Computed values

Within DFT (r2SCAN), BiAlSn2O6 (No. 225) (pressurized to 6 GPa) (remark: doubtful) is found to have a calculated band gap of 0.3 eV.